Compound  Symmetry  System  Theory  Result
PtV8  -  (101) thin film, t_film ≈ 11 Å, surface ∥ parent {310}_cubic, outermost V → Cr  PBEsol  net magnetization 0.2 μ_B/atom
tetragonal Mo2W3Si10  I4/mmm  -  mBEEF  density of states within about 0.4 eV of the Fermi energy 0.102 states/eV per atom
Y3Zr2N4  P-3m1  neutral N vacancy (site 2 of 2), 36-atom cell  PBEsol  density of states within about 0.4 eV of the Fermi energy 0.409 states/eV per atom
InCuTiMg  -  (110) thin film, roughly 11 angstroms thick  HSE06  density of states within about 0.2 eV of the Fermi energy 0.679 states/eV per atom
Zn2SiO4-V  -  cadmium on the zinc site (CdZn) (site 2 of 3), 1-in-8 replacement  r2SCAN  ΔE_sub 1.0 eV
IrO2  P42/mnm  (100) surface, 4.5 Å film  PBEsol  surface energy γ 2.1 J/m²
tetragonal Ti2TaO6  P4_2/mnm  -  r2SCAN  density of states within about 0.4 eV of the Fermi energy 0.284 states/eV per atom; spin polarization near the Fermi level 72.51 %; largest atomic spin magnetic moment 0.372 Bohr magnetons
NbMoRuC  P-6m2  (11-20) surface, 6.0 Å film  HSE06  work function φ 4.0 eV